CH2CH* → CH2C* + H* on Hf/N-terminated HfN(100) was studied in harmonic transition-state theory on rev-vdW-DF2 (remark: this method missed its lab check on barriers), where its lg(k_fwd/s⁻¹) at 200 °C equals 0.8, its lg(k_fwd/s⁻¹) at 300 °C equals 2.8, its lg(k_fwd/s⁻¹) at 400 °C equals 4.2 and its log10 of the reverse reaction rate per site in s⁻¹ at unit coverages and 300 °C equals 7.3.
Within harmonic transition-state theory on RPBE//rev-vdW-DF2, the reaction CH3CH2OH* → CH2CH2OH* + H* on Ru(0001) precovered with 5.9 Cl per nm² (1.02 nm² cell) (remark: the barrier may be too high, as the path starts above the reactants' lowest state) is found to have a lg(k_fwd/s⁻¹) at 200 °C of -0.7, a lg(k_fwd/s⁻¹) at 300 °C of 1.4, a lg(k_fwd/s⁻¹) at 400 °C of 2.9 and a log10 of the reverse reaction rate per site in s⁻¹ at unit coverages and 300 °C of 8.7.
the reaction HCl* → Cl* + H* on Al/Cu-terminated θ-CuAl2(101) was studied in harmonic transition-state theory on r2SCAN+rVV10//rev-vdW-DF2 (remark: the same calculation in rev-vdW-DF2 missed its lab check on barriers), where its lg(k_fwd/s⁻¹) at 200 °C equals 11.6, its lg(k_fwd/s⁻¹) at 300 °C equals 11.6, its lg(k_fwd/s⁻¹) at 400 °C equals 11.7, its log10 of the reverse reaction rate per site in s⁻¹ at unit coverages and 300 °C equals -3.6 and its log10 of the reaction probability per incident gas molecule at 300 °C equals -0.5.
the reaction MoCp(CO)2(NO)* → Mo(CO)2(NO)* + (Cp)* on Mo(321) precovered with 10.8 O per nm² (1.67 nm² cell) was studied in harmonic transition-state theory on r2SCAN+rVV10//rev-vdW-DF2 (remark: the same calculation in rev-vdW-DF2 missed its lab check on clean surfaces' barriers; the surface itself rearranges; the layer rearranges into a higher form than its reference, and a lower one may exist; only an estimate, as no saddle converged; may be too fast, as any rise to the separated fragments isn't counted), where its lg(k_fwd/s⁻¹) at 200 °C equals -15.1, its lg(k_fwd/s⁻¹) at 300 °C equals -10.1, its lg(k_fwd/s⁻¹) at 400 °C equals -6.5 and its log10 of the reactive sticking coefficient at 300 °C, neglecting site blocking by the layer equals -0.3.
Within harmonic transition-state theory on r2SCAN+rVV10//rev-vdW-DF2, the reaction SiCl4* → SiCl3* + Cl* on Co/Si-terminated CoSi(100) precovered with 3.4 CH2CHCH2 per nm² (1.17 nm² cell) (remark: the same calculation in rev-vdW-DF2 missed its lab check on clean surfaces' barriers; the energy of spin polarization is rev-vdW-DF2's; the layer rearranges into a higher form than its reference, and a lower one may exist; the slab's lower magnetic state isn't used; may be too fast, as any rise to the separated fragments isn't counted) is found to have a lg(k_fwd/s⁻¹) at 200 °C of 0.3, a lg(k_fwd/s⁻¹) at 300 °C of 2.4, a lg(k_fwd/s⁻¹) at 400 °C of 4.0 and a log10 of the reactive sticking coefficient at 300 °C, neglecting site blocking by the layer of -9.9.
Within harmonic transition-state theory on RPBE//rev-vdW-DF2, the reaction SiH3N(CH3)2* → N(CH3)2* + SiH3* on Sc/Si-terminated ScSi(010) (axes c < a < b) (remark: the saddle has no imaginary mode on a rigid slab) is found to have a lg(k_fwd/s⁻¹) at 200 °C of 13.0, a lg(k_fwd/s⁻¹) at 300 °C of 13.1, a lg(k_fwd/s⁻¹) at 400 °C of 13.1, a log10 of the reverse reaction rate per site in s⁻¹ at unit coverages and 300 °C of 6.4 and a log10 of the reaction probability per incident gas molecule at 300 °C of -0.6.
the elementary step *NH → *H + *N on the Al-terminated (10-11) surface of Ni2Al3 was studied in harmonic transition-state theory on r2SCAN+rVV10//rev-vdW-DF2 (remark: the same calculation in rev-vdW-DF2 missed its lab check on barriers), where its lg(k_fwd/s⁻¹) at 200 °C equals -1.3, its lg(k_fwd/s⁻¹) at 300 °C equals 1.2, its lg(k_fwd/s⁻¹) at 400 °C equals 3.0 and its log10 of the reverse reaction rate per site in s⁻¹ at unit coverages and 300 °C equals -4.9.
Within harmonic transition-state theory on RPBE//rev-vdW-DF2, the reaction Rh(cod)(Cp)* → Rh(cod)* + (Cp)* on Rh(100) (cod: 1,5-cyclooctadiene) (remark: the path may rise further; only an estimate, as no saddle converged) is found to have a lg(k_fwd/s⁻¹) at 200 °C of 4.1, a lg(k_fwd/s⁻¹) at 300 °C of 5.5, a lg(k_fwd/s⁻¹) at 400 °C of 6.5, a log10 of the reverse reaction rate per site in s⁻¹ at unit coverages and 300 °C of -10.9 and a log10 of the reaction probability per incident gas molecule at 300 °C of -9.7.
Within harmonic transition-state theory on RPBE//rev-vdW-DF2, the surface step Ir(acac)3* → Ir(CH3C(O)CC(CH3)O)(acac)2* + H* on a slab of Ir(211) carrying 2.2 preadsorbed B atoms per nm² (1.82 nm² cell, acac: acetylacetonate) (remark: may be too fast, as any rise to the separated fragments isn't counted) is found to have a lg(k_fwd/s⁻¹) at 200 °C of 3.6, a lg(k_fwd/s⁻¹) at 300 °C of 5.3, a lg(k_fwd/s⁻¹) at 400 °C of 6.5 and a log10 of the reaction probability per incident gas molecule at 300 °C of -15.9.
Within harmonic transition-state theory on rev-vdW-DF2, the reaction Al(N(CH3)2)2(CH3)* → Al(N(CH3)2)(CH3)* + N(CH3)2* on Al-terminated Al3Ti(110) precovered with 8.6 C per nm² (1.4 nm² cell) (remark: this method missed its lab check on clean surfaces' barriers; the surface itself rearranges; the layer rearranges into a lower form than its reference; the layer has a lower arrangement that the search missed; counts from the reactant's rearranged layer; may include a further rebuilding of the surface) is found to have a lg(k_fwd/s⁻¹) at 200 °C of 8.8, a lg(k_fwd/s⁻¹) at 300 °C of 9.7, a lg(k_fwd/s⁻¹) at 400 °C of 10.2 and a log10 of the reverse reaction rate per site in s⁻¹ at unit coverages and 300 °C of 7.3.
Within harmonic transition-state theory on r2SCAN+rVV10//rev-vdW-DF2, cleavage of Si3H8* into SiH3SiHSiH3* + H* on a tetragonal MoSi2(112) slab terminated by Si and pre-covered by 1.8 C6H6 per nm² (1.65 nm² cell) (remark: the same calculation in rev-vdW-DF2 missed its lab check on clean surfaces' barriers) is found to have a lg(k_fwd/s⁻¹) at 200 °C of 5.2, a lg(k_fwd/s⁻¹) at 300 °C of 6.3, a lg(k_fwd/s⁻¹) at 400 °C of 7.0 and a log10 of the reactive sticking coefficient at 300 °C, neglecting site blocking by the layer of -4.8.
the reaction Si3H8* → SiH3SiH2* + SiH3* on Si-terminated tetragonal WSi2(112) precovered with 4.8 CH3 per nm² (1.24 nm² cell) was studied in harmonic transition-state theory on rev-vdW-DF2 (remark: this method missed its lab check on clean surfaces' barriers; the barrier may be too high, as the path starts above the reactants' lowest state; the layer rearranges into a higher form than its reference, and a lower one may exist; DFT didn't follow the whole path), where its lg(k_fwd/s⁻¹) at 200 °C equals -6.0, its lg(k_fwd/s⁻¹) at 300 °C equals -2.9, its lg(k_fwd/s⁻¹) at 400 °C equals -0.8 and its log10 of the reactive sticking coefficient at 300 °C, neglecting site blocking by the layer equals -17.0.
Within harmonic transition-state theory on RPBE//rev-vdW-DF2, the elementary step *TiCl4 + *Si → *TiCl3 + *SiCl on the Si–Ti-terminated (0001) surface of Ti5Si3 (remark: the program warned about an electronic state; only an estimate, as no saddle converged) is found to have a log10(kf/s⁻¹) at 200 °C, per site at unit coverages of 5.5, a log10(kf/s⁻¹) at 300 °C, per site at unit coverages of 6.8, a log10(kf/s⁻¹) at 400 °C, per site at unit coverages of 7.7 and a log10 of the reverse reaction rate per site in s⁻¹ at unit coverages and 300 °C of 0.0.
the reaction PF* → F* + P* on Al-terminated NiAl(100) was studied in harmonic transition-state theory on optB88-vdW//rev-vdW-DF2 (remark: the same calculation in rev-vdW-DF2 missed its lab check on barriers; no saddle, as the path falls straight to the products), where its lg(k_fwd/s⁻¹) at 200 °C equals 11.3, its lg(k_fwd/s⁻¹) at 300 °C equals 11.5, its lg(k_fwd/s⁻¹) at 400 °C equals 11.7 and its log10 of the reverse reaction rate per site in s⁻¹ at unit coverages and 300 °C equals -6.0.
the reaction SiH3CH3* → SiH2CH3* + H* on Si-terminated C54-TiSi2(111) precovered with 15.4 F per nm² (1.36 nm² cell) was studied in harmonic transition-state theory on RPBE//rev-vdW-DF2 (remark: the surface itself rearranges; the layer rearranges into a lower form than its reference; the layer has a lower arrangement that the search missed; counts from the reactant's rearranged layer; the top may be too high, as its layer is in a higher form than the reactant's; may include a further rebuilding of the surface; the reactant is unbound in this method, so this means little), where its lg(k_fwd/s⁻¹) at 200 °C equals -20.5, its lg(k_fwd/s⁻¹) at 300 °C equals -15.1 and its lg(k_fwd/s⁻¹) at 400 °C equals -11.3.
Within harmonic transition-state theory on optB88-vdW//rev-vdW-DF2, the reaction NiCl2* + SiCl3* → NiCl* + SiCl4* on Ni/Si-terminated NiSi(010) (axes b < a < c) (remark: the same calculation in rev-vdW-DF2 missed its lab check on barriers) is found to have a log10(kf/s⁻¹) at 200 °C, per site at unit coverages of 6.1, a log10(kf/s⁻¹) at 300 °C, per site at unit coverages of 7.4, a log10(kf/s⁻¹) at 400 °C, per site at unit coverages of 8.3 and a log10 of the reverse reaction rate per site in s⁻¹ at unit coverages and 300 °C of 13.1.
CHCHCCHC* → CHCHCCC* + H* on Co/Si-terminated CoSi2(110) was studied in harmonic transition-state theory on RPBE//rev-vdW-DF2, where its lg(k_fwd/s⁻¹) at 200 °C equals 1.9, its lg(k_fwd/s⁻¹) at 300 °C equals 3.9, its lg(k_fwd/s⁻¹) at 400 °C equals 5.3 and its log10 of the reverse reaction rate per site in s⁻¹ at unit coverages and 300 °C equals 7.5.
the reaction cyclo[C(CH2)CHCHCHCH]* → cyclo[C(CH)CHCHCHCH]* + H* on Si-terminated HfSi(210) (axes b < c < a) was studied in harmonic transition-state theory on r2SCAN+rVV10//rev-vdW-DF2 (remark: the same calculation in rev-vdW-DF2 missed its lab check on barriers), where its lg(k_fwd/s⁻¹) at 200 °C equals 1.8, its lg(k_fwd/s⁻¹) at 300 °C equals 3.7, its lg(k_fwd/s⁻¹) at 400 °C equals 5.1, its log10 of the reverse reaction rate per site in s⁻¹ at unit coverages and 300 °C equals 6.4 and its log10 of the reaction probability per incident gas molecule at 300 °C equals 0.0.
Within harmonic transition-state theory on rev-vdW-DF2, cleavage of one Al–N(CH3)2 bond in adsorbed Al(N(CH3)2)3 to give Al(N(CH3)2)2* + N(CH3)2* on the Al-terminated RuAl(100) slab precovered by 22.3 Ru atoms per nm² (1.61 nm² cell) (remark: this method missed its lab check on clean surfaces' barriers; the program warned about an electronic state; the search may have missed a lower arrangement of the layer; may be too fast, as any rise to the separated fragments isn't counted) is found to have a lg(k_fwd/s⁻¹) at 200 °C of 5.7, a lg(k_fwd/s⁻¹) at 300 °C of 7.0, a lg(k_fwd/s⁻¹) at 400 °C of 7.9 and a log10 of the reaction probability per incident gas molecule at 300 °C of 0.0.
Within harmonic transition-state theory on rev-vdW-DF2, the reaction AlH(N(CH3)3)* → Al(N(CH3)3)* + H* on Al/Cu-terminated η2-CuAl(001) (axes b < c < a) (remark: this method missed its lab check on barriers) is found to have a lg(k_fwd/s⁻¹) at 200 °C of 6.8, a lg(k_fwd/s⁻¹) at 300 °C of 7.9, a lg(k_fwd/s⁻¹) at 400 °C of 8.7 and a log10 of the reverse reaction rate per site in s⁻¹ at unit coverages and 300 °C of 9.0.
Within harmonic transition-state theory on optB88-vdW//rev-vdW-DF2, the reaction SiH3N(CH3)2* → N(CH3)2* + SiH3* on Si-terminated PtSi(011) (axes b < a < c) precovered with 3.8 PF3 per nm² (1.58 nm² cell) (remark: the same calculation in rev-vdW-DF2 missed its lab check on clean surfaces' barriers; the layer rearranges into a lower form than its reference; the barrier may be far too high, as the path may not begin at the reactant's lowest pose; counts from the reactant's rearranged layer; the top may be too high, as its layer is in a higher form than the reactant's; may be too fast, as any rise to the separated fragments isn't counted) is found to have a lg(k_fwd/s⁻¹) at 200 °C of 0.5, a lg(k_fwd/s⁻¹) at 300 °C of 2.6 and a lg(k_fwd/s⁻¹) at 400 °C of 4.1.
Within harmonic transition-state theory on rev-vdW-DF2, WO2(C2H5)Cl* → WO2Cl* + C2H5* on W(110) (remark: this method missed its lab check on barriers) is found to have a lg(k_fwd/s⁻¹) at 200 °C of 6.9, a lg(k_fwd/s⁻¹) at 300 °C of 7.9, a lg(k_fwd/s⁻¹) at 400 °C of 8.7 and a log10 of the reverse reaction rate per site in s⁻¹ at unit coverages and 300 °C of 3.5.
the reaction CH3N(CH)CH2CN(CH)CH3* → CH3N(C)CH2CN(CH)CH3* + H* on Co(0001) was studied in harmonic transition-state theory on r2SCAN+rVV10//rev-vdW-DF2 (remark: the same calculation in rev-vdW-DF2 missed its lab check on barriers; its magnetic state may differ from rev-vdW-DF2's; the program warned about an electronic state), where its lg(k_fwd/s⁻¹) at 200 °C equals 12.8, its lg(k_fwd/s⁻¹) at 300 °C equals 13.0, its lg(k_fwd/s⁻¹) at 400 °C equals 13.1 and its log10 of the reverse reaction rate per site in s⁻¹ at unit coverages and 300 °C equals 7.4.
Within harmonic transition-state theory on optB88-vdW//rev-vdW-DF2, the reaction SiH(CH3)3* → SiH(CH3)2* + CH3* on Cu(111) (remark: the same calculation in rev-vdW-DF2 missed its lab check on barriers; a lower path, on which other bonds change too, may exist; only an estimate, as no saddle converged) is found to have a lg(k_fwd/s⁻¹) at 200 °C of -2.0, a lg(k_fwd/s⁻¹) at 300 °C of 0.3, a lg(k_fwd/s⁻¹) at 400 °C of 1.9, a log10 of the reverse reaction rate per site in s⁻¹ at unit coverages and 300 °C of 6.9 and a log10 of the reaction probability per incident gas molecule at 300 °C of -9.8.